1. CdSeMoO6, sheet: HSE06@PBE E_vac − E_VBM 9.66 eV
2. Ag2LiScCl6 [Fm-3m], at 6 GPa: GLLB-SC (remark: doubtful) directional harmonic mean hole mass ⟨1/m_h*⟩⁻¹ 1.236 mₑ
3. Al4SbAs3 [P-43m]: PET-MAD-S 1.6+D3(BJ) (machine-learned potential) volume per atom 24.1 Å3/atom
4. Ir2Ni2GeSi [P-6m2]: DFT (PBE) density of electronic states g(E) within roughly 0.2 eV on either side of the Fermi level 0.515 states/eV per atom